elementary step CH2NH* + * → CH2* + NH* on Ru(0001) by rev-vdW-DF2 (remark: not checked against measurements) -> surface reaction energy ΔE, each adsorbate in its own cell -0.86 eV